Simulation summary

Compound & Case & Method & Total spin population on the Mo atoms [electrons] & Total spin population on the O atoms [electrons] & Total spin population on the Ti atoms [electrons] \\
\hline
rutile titania & molybdenum substituting for titanium, charge 0, S = 1, approximately C2h symmetry & DD-PBE0 on HSE06 geometries & 1.42 & 0.27 & 0.31 \\